| crystal | case | theory | remark | result |
|---|---|---|---|---|
| a-SiO2 with an OH site density of 4.1 sites/nm² | reaction O-H* + Hf(MeCp)2Me(OMe) → O-Hf(MeCp)2Me* + MeOH (Hf(MeCp)2Me(OMe) = methoxo(methyl)bis(methylcyclopentadienyl)hafnium) at a full inhibitor layer of trimethoxy(propyl)silane (bound by Si(nPr)(OMe)3 + H* → SiC5H13O2* + CH4O; 2.8 per nm²), less one molecule per cell,, 1.45 nm² cell, gas at 10 Pa | transition-state theory on optB88-vdW//r2SCAN+rVV10 | not checked against measurements; one patch of a glass that a learned potential made; the slab has a lower form; with estimated vibrations | Arrhenius activation energy of the reaction from the adsorbed state (250 °C) 0.83 eV; log10 of the rate constant of the reaction from the adsorbed state in s⁻¹ (250 °C) 2.1; log10 of the reaction probability per collision (250 °C) -6.2 |
| bare W(110) | reaction HfCp(NMe2)3 → C11H22HfN3* + H* (by C-H scission; HfCp(NMe2)3 = (cyclopentadienyl)tris(dimethylamido)hafnium) at a full inhibitor layer of bis(dimethylamino)dimethylsilane (bound by SiMe2(NMe2)2 → SiC4H12N* + C2H6N*; 1.3 per nm²), less one molecule per cell,, 1.48 nm² cell, gas at 10 Pa | transition-state theory on optB88-vdW//r2SCAN+rVV10 | not checked against measurements; an unconfirmed saddle; with estimated vibrations | Arrhenius activation energy of the reaction from the adsorbed state (250 °C) 0.49 eV; log10 of the rate constant of the reaction from the adsorbed state in s⁻¹ (250 °C) 8.4; log10 of the reverse rate constant in s⁻¹ (250 °C) 5.5; log10 of the reaction probability per collision (250 °C) 0.0 |
| amorphous Si3N4 with surface densities of 4.3 NH2 and 4.3 NH per nm² | reaction N-H* + RuCp2 → N-Ru(C5H5)* + CpH (RuCp2 = bis(cyclopentadienyl)ruthenium) at a full inhibitor layer of acetylacetone (enol) (bound by Hacac + NH2* → C5H7O2* + NH3; 3.4 per nm²), less one molecule per cell,, 1.16 nm² cell, gas at 10 Pa | transition-state theory on ωB97M-V//r2SCAN+rVV10 | not checked against measurements; its edge-sharing tetrahedra may be unusually reactive; one patch of a glass that a learned potential made; the slab has a lower form; with estimated vibrations | Arrhenius activation energy of the reaction from the adsorbed state (250 °C) 3.90 eV; log10 of the rate constant of the reaction from the adsorbed state in s⁻¹ (250 °C) -25.8; log10 of the reverse rate constant in s⁻¹ (250 °C) 7.7; log10 of the reaction probability per collision (250 °C) -35.4 |
| bare ruthenium(0001) | reaction Ta(NMe2)5 → C10H29N5Ta* + H* (by C-H scission; Ta(NMe2)5 = pentakis(dimethylamido)tantalum) at a full inhibitor layer of acetic acid (bound by AcOH → C2H3O2* + ½ H2; 7.6 per nm²), 1.57 nm² cell, gas at 10 Pa | transition-state theory on optB88-vdW//r2SCAN+rVV10 | not checked against measurements; from a constrained structure, not a true saddle; the inhibitors move aside, over an unknown barrier; with estimated vibrations | Arrhenius activation energy of the reaction from the adsorbed state (250 °C) 4.92 eV; log10 of the rate constant of the reaction from the adsorbed state in s⁻¹ (250 °C) -37.8; log10 of the reaction probability per collision (250 °C) -50.4 |